formula  space group  system  theory  net magnetic moment μ [μ_B/atom]
Co3Ni  I4/mmm  +2% strain along the [110] axis, no transverse cell relaxation  PBEsol  1.40